First-principles data

rock-salt BaTe in Fm-3m
functional: rSCAN
harmonic mean of the directional hole effective masses: 0.408 m0